Calculated properties

Crystal  Space group  Case  Method  Remark  Result
Si(ads) on the CrB-type LuSi(010) surface (Lu termination)  -  ideal cut, lowest-energy termination  PBEsol + transition-state theory with r2SCAN vibrations  the same calculation in r2SCAN missed its lab check on pure metals' adatoms; this ideal face wouldn't be stable in equilibrium  log10[D_d (cm²/s)] across [001] at T = 300 °C -18.7
NiAs2  Pbca  r2SCAN structure, axes a < b < c  DFT-PBEsol  -  Sharvin conductance per unit area through the (111) plane 0.159 ×10¹⁵ S/m²
CH3O(a) → HCHO(a) + H(a) step on the C49-TiSi2(021) slab terminated by Si (bulk cell with a < c < b)  -  -  optB88-vdW//rev-vdW-DF2  the same calculation in rev-vdW-DF2 missed its lab check  energy barrier for the surface reaction from the adsorbed initial state 1.73 eV
MeSO3H adsorbed on bare Mo(110)  -  coverage 0.89 per nm², intact  r2SCAN+rVV10  at best metastable, as a reacted form is lower in r2SCAN+rVV10  minimum O-Mo distance between adsorbate O and surface Mo 2.32 angstrom; largest change in O-H bond length on adsorption 0.069 angstrom; largest change in S-O bond length on adsorption -0.057 angstrom; largest change in S-C bond length on adsorption -0.017 angstrom
monoclinic zirconia  P2_1/c, No. 14  Pt-for-Zr substitution, charge 0, atom: O with 3 Zr at 2.07 to 2.13 Å, 2.9 Å from the defect  PBEsol ΔSCF on r2SCAN geometries  such values missed their lab check  ΔE_B(O 1s) relative to the same site in the perfect lattice -0.64 eV; O 1s core-level shift with respect to the site-averaged pristine bulk value -0.41 eV
Ir self-diffusion along the Σ7 (321)[-111] symmetric tilt grain boundary in fcc Ir  -  -  RPBE  the same calculation in r2SCAN missed its lab check  E_a along [-111], with any defect formation energy included 1.93 eV; E_a along [1-45], with any defect formation energy included 2.51 eV; change in diffusion activation energy from bulk to boundary (direction of lowest activation energy) -2.14 eV
wurtzite cadmium sulfide  P6_3mc, No. 186  Sb-for-S substitution, in the growth that favours it most, with chemical potentials relative to the elements of -0.16 eV for Sb and -1.57 eV for S  r2SCAN+rVV10 with HSE06 band edges  an unsure finite-size correction; not checked against measurements  ΔE_f(q = +3) with the Fermi energy at the VBM 0.07 eV
zinc blende GeSi  -  vacant Si site, an ordered alloy, charge -3, spin 1/2, about C2v symmetry, nucleus: Si with 4 Ge at 2.40 to 2.43 Å, 2.43 Å from the atom with the most spin, mean of 4 alike  PBEsol on HSE06 geometries  -  Voronoi atomic spin population ρ 0.022 electrons
native oxide of molybdenum, modeled as amorphous MoO3 with 4.1 OH per nm²  -  reaction O-H* + RuO4 → O-RuO3(OH)*, 1.46 nm² cell, gas at 10 Pa  transition-state theory on rev-vdW-DF2//r2SCAN+rVV10  this method missed its lab check on sticking probabilities; an upper limit; from a constrained structure, not a true saddle; one patch of a glass that a learned potential made; with estimated vibrations  base-10 logarithm of the unimolecular rate constant from the adsorbed state in s⁻¹ at 250 °C 5.0
Σ3 [1-10] (77-8)_1/(-1-14)_2 asymmetric tilt boundary in a bcc W bicrystal  -  -  DFT (r2SCAN)  not checked against measurements  work of separation relative to the crystal's relaxed free surfaces 6.64 J/m²; bulk work of separation W_sep for the same planes as the GB 7.93 J/m²
NiAl(110) with 1.1 F per nm² on its terrace  -  etch step *NiF + *F → NiF2(g) (the Ni is an adatom, and takes F from the terrace), 0.92 nm² cell  RPBE//r2SCAN+rVV10  not checked against measurements; the open-shell product is less sure; the saddle may be that of another motion  max_(i<j) (E_j − E_i) along the reaction path, including desorption 2.71 eV
reaction Pt(cod)* → Pt* + cod* on Si-terminated PtSi(011) (axes b < a < c)  -  cod: 1,5-cyclooctadiene  optB88-vdW//rev-vdW-DF2  this method puts whole depositions too far uphill  ΔE_rxn (species adsorbed separately) 0.43 eV
aqueous cleavage of the Ga-N bond of Ga(OH)2(H2O)-NHGa(OH)2(H2O) (a cluster model of GaN) by NH2OH (by its O)  -  3 further explicit waters, etchant at 1 mol/L, a path on which the metal first binds the new group  ωB97M-V/SMD//B3LYP-D4  this method missed its lab check; includes the metal's uptake of water; the metal may hold too few waters; forms with a further bridge, which can be much lower, were left out  ΔG of the reactant complex vs. separated reactants (25 °C) -13.4 kJ/mol; G(TS1) − G(separated reactants) for Ga–O formation at 25 °C 28.3 kJ/mol; Gibbs energy with respect to the infinitely separated reactants of the intermediate with the bond intact and a new group other than water coordinated to the metal at 25 °C -12.3 kJ/mol; relative free energy of TS2 at 25 °C (Ga-N cleavage, separated reactants taken as zero) 44.4 kJ/mol; Gibbs free energy change from the separated reactants to the product complex at 25 °C -26.8 kJ/mol
dehydrated amorphous SiO2 with strained, exposed Si sites and 1.4 free OH/nm²  -  C atom (bonded to H and 2 C; one of 5 alike) of intact adsorbed aniline, coverage 0.69 per nm²  r2SCAN ΔSCF on r2SCAN+rVV10 geometries  not checked against measurements; one small patch, and a learned potential made the glass; the surface is metastable, as it has a lower form  core-level C 1s binding-energy shift (relative to C bonded to H and 2 C in gaseous aniline, 1.39 and 1.40 Å from its heavy neighbours) 0.82 eV; initial-state part of the C 1s shift (relative to C bonded to H and 2 C in gaseous aniline, 1.39 and 1.40 Å from its heavy neighbours) 1.48 eV; final-state (screening) part of the C 1s shift (relative to C bonded to H and 2 C in gaseous aniline, 1.39 and 1.40 Å from its heavy neighbours) -0.66 eV
gas-phase reaction SiF3N(CH3)2 → CH3NCH2 + SiHF3  -  -  ωB97M(2)//PBE0-D3(BJ)  not checked against measurements  enthalpy change for the reaction at 298 K 167.7 kJ/mol
vacancy-compensated In-doped Pca2₁ HfO2, In on 6.25% of cation sites and vacancies on 1.56% of O sites  -  (001) film at +2% biaxial strain, one quasi-random Hf30In2O63 cell  DFT (r2SCAN)  not checked against measurements  orientationally averaged static dielectric constant, clamped cell 23.9; ε_zz^S (static, z along the film normal) 24.7; mean optical dielectric constant 4.66; static dielectric tensor component ε_11 at fixed strain, with 1 along the long axis a 19.9; static dielectric constant along b at fixed strain 27.1; ε_cc(0) at fixed strain, c being the polar axis 24.7
clean TiN(100) surface  -  reaction [C5H9O2]* + MoO2Cl2 → Cl* + [C5H9O2]MoO2Cl* at a full inhibitor layer of pivalic acid (bound by tBuCOOH → C5H9O2* + ½ H2; 3.9 per nm²), less one molecule per cell,, 1.78 nm² cell, gas at 10 Pa  transition-state theory on optB88-vdW//r2SCAN+rVV10  not checked against measurements; a higher saddle may lie on the way; an unconfirmed saddle; other bonds change too; the adsorbed precursor is ionized, so this holds only at about one per cell; with estimated vibrations  base-10 logarithm of the unimolecular rate constant from the adsorbed state in s⁻¹ at 400 °C -5.7
O vacancy capturing one H in amorphous In-Zn-O (In:Zn = 5:1)  -  mean over 3 sites with 4 In around the site  hybrid DFT (HSE06)  a learned potential made the glass; not checked against measurements  energy of reaction per H for incorporation of H from H2 gas into the vacancy, q = +2 before and +1 after filling, E_F at CBM (negative = exothermic) 0.40 eV
180° ferroelectric domain wall parallel to (100) in the polar orthorhombic (Pca2_1) phase of Hf0.5Zr0.5O2  -  with the tetragonal pattern kept and the polar layers shifted by half a cell, cations ordered in planes that alternate along c  HSE06 on r2SCAN+rVV10 geometries  not checked against measurements  DW energy 353.5 mJ/m²
isolated Ne⁰–Ir⁰ atom pair  -  lowest electronic state found, spin-unrestricted  scalar-relativistic r2SCAN  -  expectation value of the total spin-squared operator S² at r = 0.25 Å 0.76; expectation value of the total spin-squared operator S² at r = 0.3 Å 0.76; expectation value of the total spin-squared operator S² at r = 0.35 Å 0.76; expectation value of the total spin-squared operator S² at r = 0.4 Å 0.76; expectation value of the total spin-squared operator S² at r = 0.45 Å 0.76; expectation value of the total spin-squared operator S² at r = 0.5 Å 0.76
amorphous In-Ga-Zn oxide (In:Ga:Zn = 3:1:1)  -  O atom (of a hydroxyl; neighbours Zn at 2.12 Å (which has 4 O), In at 2.20 Å (5 O), In at 2.27 Å (4 O); H at 0.985 Å; 0.99 Å from the defect) at interstitial H (charge -1; as a hydroxyl; nearest metals In at 2.5 Å, Zn at 2.7 Å, In at 2.7 Å, In at 2.8 Å and Zn at 3.1 Å)  DFT (r2SCAN)  not checked against measurements; a learned potential made the glass; it may ionize in a larger cell; metals trap two of the electrons, and in HSE06 such forms are almost never as stable as charge +1; without the cell's charged background, about 0.2 eV higher per unit of positive charge; with the core hole its sign may differ  O 1s binding energy shift without final-state effects, relative to the O average in the defect-free film 0.87 eV; defect-induced initial-state shift in the O 1s binding energy of the same atom 1.41 eV
adsorbed CF2 on clean RuAl(110)  -  coverage 1.00 per nm², reacted: split into CF (on Ru) and F (on Al), 1 C-F bond opened  r2SCAN+rVV10  this method missed its lab check; other products may be lower  energy change on reactive adsorption of the gas-phase molecule (negative if exothermic) -4.70 eV
rutile tin dioxide  P4_2/mnm, No. 136  Ga-for-Sn substitution, charge +1, spin 1, about C2v symmetry, nucleus: Sn with 6 O at 2.02 to 2.19 Å, 2.19 Å from the atom with the most spin, mean of 2 alike  DD-PBE0 on HSE06 geometries  -  Voronoi atomic spin population ρ -0.006 electrons
aqueous conversion of [ZrF3(OH)(H2O)4] (dodecahedral, singlet) to [ZrF3(OH)(H2O)3] (capped octahedral, singlet)  -  balanced by liquid water  PBE0-D3(BJ)/SMD//B3LYP-D4 with no outer waters  not checked against measurements  standard ΔG at 25 °C -4.8 kJ/mol
the reaction Ru(chd)(CO)3* → Ru(chd)(CO)2* + CO* on Ru(0001) precovered with 5.0 O per nm²  -  1.59 nm² cell, chd: 1,3-cyclohexadiene  harmonic transition-state theory on rev-vdW-DF2  this method missed its lab check on clean surfaces' barriers; may be too fast, as any rise to the separated fragments isn't counted  log10 k_f(200 °C) in s⁻¹ 11.1; log10 k_f(300 °C) in s⁻¹ 11.5; log10 k_f(400 °C) in s⁻¹ 11.7; log10 γ (reaction probability per gas-phase collision with the surface, no blocking by the layer, 300 °C) 0.0
β-silicon nitride  P6_3/m, No. 176  C-for-Si substitution, charge -3, spin 1/2, about C1 symmetry  r2SCAN on HSE06 geometries  this charge is never the stable one  total spin population on the C atoms 0.69 electrons; total spin population on the N atoms 0.22 electrons; total spin population on the Si atoms 0.09 electrons
amorphous In-Ga-Zn oxide (In:Ga:Zn = 2:1:2)  -  O atom (bonded to 1 Ga and 3 Zn; 3.31 Å from the defect) at an O vacancy (charge +2; the missing O was bonded to 2 In and 1 Zn; nearest metals In at 2.1 Å, In at 2.4 Å, Zn at 2.7 Å, Ga at 3.1 Å and Zn at 3.4 Å)  LAK on r2SCAN geometries  such values missed their lab check; a learned potential made the glass  C_Q(¹⁷O) -1.36 MHz
α-aluminum fluoride  -  As at an interstitial site  hybrid DFT (HSE06)  the guest may have taken a host atom's site; this charge state isn't settled  d_min(As–F), q = 0 1.77 angstrom; d_min(As–Al), q = -2 2.28 angstrom
Si (silicon)  -  In–Al complex (In(Si)–Al(Si)), charge -1, spin 1/2, about C3v symmetry, nucleus: Si with 4 Si at 2.35 to 2.36 Å, 7.92 Å from the atom with the most spin, mean of 3 alike  hybrid DFT (HSE06)  the isotropic part lacks core polarization  Fermi-contact hyperfine coupling a for silicon-29 -10.2 MHz; anisotropic ²⁹Si hyperfine constant b (A∥ = a + 2b) -1.65 MHz
polar dissociation of an isolated AsHBr molecule to AsBr⁺ and H⁻ by electron impact  -  -  B2GP-PLYP-D3(BJ)//ωB97X-D3(BJ)  not checked against measurements  thermodynamic threshold energy at 0 K 10.85 eV
H2O adsorbed on bare bixbyite Y2O3(111)  -  coverage 0.52 per nm², reacted: split into OH (on Y) and H (on O), 1 O-H bond opened  r2SCAN+rVV10  other products may be lower  energy change on reactive adsorption of the gas-phase molecule (negative if exothermic) -2.46 eV
amorphous YSi  -  melt-quenched, atoms at rest  PBEsol + Kubo-Greenwood  the same calculation in r2SCAN missed its lab check on glasses; a learned potential made the glass  residual resistivity 270 μΩ-cm